When a Cl atom (bonded to Ga of the surface) of reacted AlCl3 (split into AlCl2 (on Ga and O) and Cl (on Ga)) on bare β-Ga2O3(010) (coverage 0.73 per nm²) is calculated with r2SCAN+rVV10 (remark: the surface is metastable, as it has a lower form; other products may be lower), the bond length between adsorbate Cl and surface Ga is 2.14 Å and the height relative to the topmost heavy atom of the surface before adsorption is 1.9 Å.